| compound | space group | functional | result |
|---|---|---|---|
| tetragonal InPt5Ni2La2 | P4/mbm, #127 | r2SCAN | quadrupole coupling size (Ni) 13.9 MHz; highest NQR line (Ni) 7.80 MHz; field gradient Vzz (In) -3.19 ×10²¹ V/m²; field gradient's asymmetry (In) 0.00; quadrupole coupling size (In) 59.6 MHz; highest NQR line (In) 9.94 MHz |
| tetragonal Ir3TiLa2Si4 | P-4m2, #115 | r2SCAN | quadrupole coupling size (Ti) 13.0 MHz; highest NQR line (Ti) 2.79 MHz |
| rhombohedral BaMgC2O6 | R-3c, #167 | r2SCAN | quadrupole coupling size (O) 7.57 MHz; highest NQR line (O) 2.00 MHz |
| monoclinic VNaTe2 | C2/m, #12 | r2SCAN+rVV10 | quadrupole coupling size (V) 7.06 MHz; highest NQR line (V) 1.40 MHz; field gradient Vzz (Te) 12.0 ×10²¹ V/m²; field gradient's asymmetry (Te) 0.82 |
| orthorhombic Ga2Zn4Sr | Cmmm, #65 | r2SCAN | quadrupole coupling size (Ga) 13.0 MHz; highest NQR line (Ga) 6.56 MHz |
| tetragonal Al8Pd4Ba | I4/mmm, #139 | r2SCAN | quadrupole coupling size (Pd) 80.7 MHz; highest NQR line (Pd) 24.1 MHz |
| orthorhombic InLiCs2P2 | Ibam, #72 | r2SCAN+rVV10 | quadrupole coupling size (Li) 0.100 MHz; highest NQR line (Li) 0.053 MHz; field gradient Vzz (In) -1.77 ×10²¹ V/m²; field gradient's asymmetry (In) 0.11; quadrupole coupling size (In) 33.1 MHz; highest NQR line (In) 5.51 MHz |
| rhombohedral Ga2EuAs2O7 | R32, #155 | r2SCAN | quadrupole coupling size (Ga) 16.2 MHz; highest NQR line (Ga) 8.10 MHz; field gradient Vzz (As) -25.6 ×10²¹ V/m²; field gradient's asymmetry (As) 0.00; quadrupole coupling size (As) 193 MHz; highest NQR line (As) 96.3 MHz |
| La2Zn2Al3 | C2/m | r2SCAN | quadrupole coupling size (Zn) 8.36 MHz; highest NQR line (Zn) 2.25 MHz |
| tetragonal InNi3La2Si4 | P-4m2, #115 | r2SCAN | quadrupole coupling size (In) 110 MHz; highest NQR line (In) 18.3 MHz |
| monoclinic ULi2Cs2Se4 | C2/m, #12 | r2SCAN+rVV10 | quadrupole coupling size (Li) 0.043 MHz; highest NQR line (Li) 0.024 MHz |
| monoclinic SnTiRbCl6 | C2, #5 | r2SCAN+U+rVV10 | quadrupole coupling size (Ti) 37.2 MHz; highest NQR line (Ti) 7.96 MHz; field gradient Vzz (Sn) -5.87 ×10²¹ V/m²; field gradient's asymmetry (Sn) 0.96 |
| tetragonal Zn4MnPo5 | I-4, #82 | r2SCAN+rVV10 | quadrupole coupling size (Zn) 0.759 MHz; highest NQR line (Zn) 0.218 MHz |
| PdPt5Bi | P4/mmm | r2SCAN | quadrupole coupling size (Bi) 235 MHz; highest NQR line (Bi) 39.1 MHz |
| tetragonal Pt6CrTi | P4/mmm, #123 | r2SCAN | quadrupole coupling size (Cr) 6.68 MHz; highest NQR line (Cr) 3.34 MHz |
| rhombohedral Sn3Zn3Sr | R-3m, #166 | r2SCAN | quadrupole coupling size (Zn) 7.32 MHz; highest NQR line (Zn) 2.15 MHz; field gradient Vzz (Sn) 16.2 ×10²¹ V/m²; field gradient's asymmetry (Sn) 0.60 |
| hexagonal Zr4SiC2S | P-6m2, #187 | r2SCAN | quadrupole coupling size (S) 4.65 MHz; highest NQR line (S) 2.33 MHz |
| orthorhombic CoNb2B2 | Immm, #71 | r2SCAN | quadrupole coupling size (Co) 13.9 MHz; highest NQR line (Co) 2.93 MHz; field gradient Vzz (B) 0.40 ×10²¹ V/m²; field gradient's asymmetry (B) 0.48; quadrupole coupling size (B) 0.391 MHz; highest NQR line (B) 0.203 MHz |
| trigonal Ga2Pt2ScLa | P-3m1, #164 | r2SCAN | quadrupole coupling size (Sc) 6.24 MHz; highest NQR line (Sc) 1.34 MHz; field gradient Vzz (Ga) 12.8 ×10²¹ V/m²; field gradient's asymmetry (Ga) 0.00; quadrupole coupling size (Ga) 52.8 MHz; highest NQR line (Ga) 26.4 MHz |
| Ba2Au3GaSn4 | P-4m2 | r2SCAN | quadrupole coupling size (Ga) 24.0 MHz; highest NQR line (Ga) 12.0 MHz |
| CaIrAs | P213 | r2SCAN | quadrupole coupling size (As) 54.0 MHz; highest NQR line (As) 27.0 MHz |
| tetragonal Ir2VTi | P4/mmm, #123 | r2SCAN | quadrupole coupling size (V) 2.58 MHz; highest NQR line (V) 0.543 MHz |
| tetragonal CuSrAs2 | I4/mmm, #139 | r2SCAN | quadrupole coupling size (Cu) 8.80 MHz; highest NQR line (Cu) 4.40 MHz |
| orthorhombic MgNiSnO9P2 | Pnma, #62 | r2SCAN+U | quadrupole coupling size (Ni) 16.5 MHz; highest NQR line (Ni) 8.33 MHz; field gradient Vzz (Sn) -10.8 ×10²¹ V/m²; field gradient's asymmetry (Sn) 0.95 |
| orthorhombic LiEr2S2O8F3 | Pbcn, #60 | r2SCAN | quadrupole coupling size (S) 1.19 MHz; highest NQR line (S) 0.674 MHz |
| tetragonal Ag3ZrMg2 | P4/mmm, #123 | r2SCAN | quadrupole coupling size (Zr) 7.73 MHz; highest NQR line (Zr) 2.32 MHz |
| hexagonal Au6CaSr2 | P6/mmm, #191 | r2SCAN | quadrupole coupling size (Ca) 0.288 MHz; highest NQR line (Ca) 0.062 MHz |
| rhombohedral NbLiBr6 | R-3, #148 | r2SCAN+rVV10 | quadrupole coupling size (Nb) 2.02 MHz; highest NQR line (Nb) 0.336 MHz; field gradient Vzz (Br) 19.0 ×10²¹ V/m²; field gradient's asymmetry (Br) 0.07; quadrupole coupling size (Br) 142 MHz; highest NQR line (Br) 71.0 MHz |
| triclinic BC20BrF14 | P-1, #2 | r2SCAN+rVV10 | quadrupole coupling size (Br) 303 MHz; highest NQR line (Br) 163 MHz |
| tetragonal RuCo2Mo | P4/mmm, #123 | r2SCAN | quadrupole coupling size (Co) 11.2 MHz; highest NQR line (Co) 2.21 MHz; field gradient Vzz (Ru) -0.52 ×10²¹ V/m²; field gradient's asymmetry (Ru) 0.00; quadrupole coupling size (Ru) 5.77 MHz; highest NQR line (Ru) 1.73 MHz |
| tetragonal Zn2Ir2Th | P4/mmm, #123 | r2SCAN | quadrupole coupling size (Zn) 32.8 MHz; highest NQR line (Zn) 9.55 MHz |
| Ba3CoSb2O9 | P63/mmc | r2SCAN+U | quadrupole coupling size (Sb) 21.1 MHz; highest NQR line (Sb) 6.31 MHz |